Computed values

5-atom Rh cluster on TiN(111), with a full layer of O in the places of the next N, and H on one O in three, lowest form found, unreacted with the surface / r2SCAN+rVV10 (remark: this method missed its lab check; a larger cell may hold a lower, longer shape; rests on an intact structure that is metastable against reacting with the surface; an idealized termination) / energy gain per atom on clustering of isolated adatoms (positive if clustering is favorable) 1.41 eV / adatom detachment energy (one atom, final state an isolated adatom) 2.07 eV / energy per atom above the bulk-metal reference 2.62 eV / average binding energy per atom of the supported cluster, free-atom reference (positive = bound) 3.17 eV / reaction energy for dissociation into adsorbed fragments of 3 and 2 atoms 3.47 eV